orthorhombic tin iridium oxide (SnIr₂O₇) (Immm, No. 71) | r²SCAN+rVV10 | crystal density 8.44 g cm⁻³ | E_compound − E_competing phases 147 meV/atom | atomisation energy per atom 4.90 eV atom⁻¹ | DOS at the Fermi level 0.23 per eV per atom
orthorhombic Ga₂SiO₃ (Pnma, No. 62) | r²SCAN | crystal density 3.70 g cm⁻³ | E_compound − E_competing phases 111 meV/atom | atomisation energy per atom 5.13 eV atom⁻¹ | DOS at the Fermi level 0.04 per eV per atom
rhombohedral silver lead oxide (AgPb₂O₄) (R-3m, No. 166) | r²SCAN | crystal density 8.57 g cm⁻³ | E_compound − E_competing phases 84 meV/atom | atomisation energy per atom 3.61 eV atom⁻¹
monoclinic NbTaSi₂N₆ (Pm, No. 6) | r²SCAN | crystal density 5.90 g cm⁻³ | E_compound − E_competing phases 82 meV/atom | atomisation energy per atom 6.39 eV atom⁻¹
CoNbF6 (P-1) | r²SCAN+U | crystal density 3.99 g cm⁻³ | E_compound − E_competing phases 39 meV/atom
monoclinic calcium lanthanum oxide (Ca₂La₂O₅) (C2/m, No. 12) | r²SCAN | crystal density 5.19 g cm⁻³ | E_compound − E_competing phases 55 meV/atom | atomisation energy per atom 6.34 eV atom⁻¹
Cu5AuSn2 (Pmm2) | r²SCAN | crystal density 10.44 g cm⁻³ | E_compound − E_competing phases 61 meV/atom | atomisation energy per atom 3.66 eV atom⁻¹ | DOS at the Fermi level 0.24 per eV per atom
HfCr9 (P4/mmm) | r²SCAN+rVV10 | crystal density 7.83 g cm⁻³ | E_compound − E_competing phases 60 meV/atom | atomisation energy per atom 3.98 eV atom⁻¹ | DOS at the Fermi level 0.21 per eV per atom